We ran G0W0@ωB97X-D3(BJ)//ωB97X-D3(BJ) on gaseous Ru(PF3)4 (name: tetrakis(trifluorophosphine)ruthenium) (remark: not checked against measurements) and found that its binding energy of occupied level 13, counted from the highest, with levels of like energy grouped is 17.9 eV, its binding energy of occupied level 14, counted from the highest, with levels of like energy grouped is 18.5 eV, its binding energy of occupied level 15, counted from the highest, with levels of like energy grouped is 19.2 eV, its binding energy of occupied level 16, counted from the highest, with levels of like energy grouped is 19.5 eV, its binding energy of occupied level 17, counted from the highest, with levels of like energy grouped is 20.0 eV and its binding energy of occupied level 18, counted from the highest, with levels of like energy grouped is 22.4 eV.
When one impact of a neutral 50 eV Ar atom on α-cristobalite SiO2(101) with 4.9 single silanols per nm², after adding 2.5 HCl per nm² (incident along the normal, on a line that passes 1.64 Å from O 0.3 Å below the top and 1.97 Å from H at the top, slab at 0 K) is calculated with PBEsol on r2SCAN geometries (remark: not checked against measurements; a longer run might end differently; one trajectory, not a mean), the lasting energy change of the relaxed slab holding the Ar and whatever left it, at rest, relative to the untouched slab and the free projectile is 10.63 eV.
We ran HSE06+D3(BJ)//r2SCAN+rVV10 on 4-atom Zn cluster on CH$_3$-covered Si(111) with full coverage of one CH$_3$ on each top-layer Si atom (lowest form found, unreacted with the surface) (remark: the same calculation in r2SCAN+rVV10 missed its lab check) and found that its binding energy per atom relative to isolated adatoms (positive = bound) is 0.14 eV, its E$_b$ = (E$_{slab}$ + n E$_{atom}$ − E$_{cluster}$/slab)/n is 0.34 eV and its dissociation energy into adsorbed 2-atom and 2-atom clusters is 0.40 eV.
We ran HSE06 on r2SCAN geometries on a Ga atom (neighbours O at 1.85, 1.88, 1.90 and 1.92 Å; H at 1.91 Å; nearest metal Ga at 3.02 Å; 1.91 Å from the defect) at an O vacancy with one H 4.1 Å away (charge 0; as H on metal; the missing O was bonded to 1 In and 2 Ga; the metals nearest to the vacant site are In at 1.7 Å, Ga at 2.3 Å, Zn at 2.3 Å, Zn at 3.8 Å and Ga at 3.8 Å) in amorphous InGaZnO4 of low density (4.75 g/cm³) (remark: a learned potential made the glass; this form is never the stable one in HSE06) and found that its s-orbital spin population in the atom's PAW sphere is 0.003 electrons, its n$_p$↑ − n$_p$↓ within the atomic PAW sphere is 0.004 electrons and its d contribution to the atomic spin moment inside the PAW sphere is 0.002 electrons.
We ran HSE06+rVV10 on r2SCAN+rVV10 geometries on single Sr atom on freestanding monolayer 1H-MoTe$_2$ with an O_Te substitutional defect in the upper face (remark: not checked against measurements) and found that its out-of-plane diffusion barrier across the sheet from the top side, from the landing site is 3.91 eV and its penetration barrier from below, relative to the landing site is 2.17 eV.
We ran r2SCAN on In on Sn's site next to N on O's site in rutile SnO2 [P42/mnm] (charge +3, C1 symmetry, local vibrational mode: the 2nd highest of 2 found about its light atoms, an asymmetric O-N-O stretch) (remark: its lab check passed, but had no case like this) and found that its harmonic wavenumber is 861 1/cm, its harmonic frequency ω with nitrogen-15 substituted for the defect's nitrogen-14 atom is 846 1/cm and its harmonic vibrational frequency with ¹⁸O substituted for ¹⁶O at an O site 1.38 Å from the defect N atom is 851 1/cm.
We ran HSE06 on a $\mathrm{B_{Te}}$ center in ordered Mg$_{0.75}$Cd$_{0.25}$Te [P-43m, no. 215] (an ordered alloy) (remark: a further charge may be stable) and found that its lowest stable charge state is -2 e.
When a Cl atom (in Cl2Si; bonded to Si; one of 2 alike) of the adsorbed product of the step SiCl3* → SiCl2* + Cl* (earlier: Si2Cl6 dissociates at its bond to SiCl3; SiCl3 = trichlorosilyl) on clean Ge(100)-p(2×2) surface with asymmetric dimers (coverage 0.78 per nm²) is calculated with HSE06 ΔSCF on r2SCAN+rVV10 geometries (remark: its lab check passed, but had no case like this; the product may have lower forms), the Cl 2p3/2 core-level binding energy (CLBE, from the surface's pre-adsorption vacuum level, aligned to one measured peak) is 203.87 eV.